* ordered BaMg2Te2.5S0.5 (No. 5): GGA-PBEsol energy of mixing from BaMg2S3 and BaMg2Te3 in the Immm structure 15.68 meV/atom